Calculated properties

formula  space group  system  theory  remark  result
NiAl  Pm-3m  slip by 1/2[1-11] on (110), under 2% compressive biaxial strain in the plane  PBEsol on r2SCAN geometries  not checked against measurements  unstable stacking-fault energy, relaxed only along the normal 887 mJ/m²; generalized stacking fault energy (GSFE) at the end of the slip path, relaxed only normal to the fault plane 744 mJ/m²
Ti  P63/mmc  glide on (0001) with slip vector 1/3[1-100], normal strain of −3% across the plane (negative = compressive), σ⊥ held at the resulting value and its work included  LDA on r2SCAN geometries  not checked against measurements  unstable stacking-fault energy, relaxed only along the normal 422 mJ/m²; generalized stacking fault energy (GSFE) at the end of the slip path, relaxed only normal to the fault plane 361 mJ/m²
InN  P63mc  glide on (0001) with slip vector 1/3[2-1-10], on the shuffle plane  HSE06 on r2SCAN geometries  not checked against measurements; the cell has little or no gap  unstable stacking fault energy γ_usf with in-plane relaxation also allowed 1595 mJ/m²
Cu3Pd  Pm-3m  glide on (111) with slip vector 1/2[1-10], d = 2.12 Å between the atomic planes on either side of the cut  r2SCAN  not checked against measurements  unstable stacking-fault energy, relaxed only along the normal 566 mJ/m²; fraction of the full slip at which the generalized stacking fault energy peaks, relaxed only along the normal 0.5; ideal shear strength (atoms relaxed only normal to the slip plane) 6.87 GPa; generalized stacking fault energy (GSFE) at the end of the slip path, relaxed only normal to the fault plane 41.1 mJ/m²